PBEsol gives the P21/c monoclinic phase of ZrO2 with Cr dopants at 18.8% of cation sites and charge-neutralizing O vacancies at 4.69% of sites (stress-free, one quasi-random Zr26Cr6O61 cell) (remark: the gap is narrow, which makes responses unsure) a mean strain-clamped static permittivity, electronic plus ionic of 20.8, a lowest principal static dielectric constant at constant strain of 17.6, a middle eigenvalue of the static dielectric tensor at fixed strain of 22.3 and a highest principal static relative permittivity at constant strain of 22.5.
r2SCAN predicts that a Si antisite on the Hf site (Si_Hf) in hafnon (HfSiO4) (charge -2) has a Bader partial charge q on one oxygen atom lying 2.8 Å from the defect center of -1.47 e, a Bader partial charge q on one silicon atom lying 2.9 Å from the defect center of 3.19 e, a Bader partial charge q on one silicon atom lying 3.1 Å from the defect center of 3.19 e, a Bader partial charge q on one hafnium atom lying 3.3 Å from the defect center of 2.72 e, a mean Bader charge per atom for 2 Si atoms lying 3.4 Å from the defect center of 3.18 e and a Bader partial charge q on one hafnium atom lying 3.4 Å from the defect center of 2.72 e.
r²SCAN+rVV10 gives interstitial Ru (Ru_i) in zinc blende InSb (remark: the guest may have taken a host atom's site) a Ru–Sb nearest-neighbour bond length for charge +1 of 2.60 Å.
r2SCAN gives the vacancy-mediated Zr self-diffusion jump in Zr4Al3 (P6/mmm, hexagonal) (2.8 Å jump with fractional vector 0, 0, -0.52, from the 2e Zr site to an equivalent one) (remark: not checked against measurements; not relaxed in its magnetic state) a migration barrier of 0.36 eV.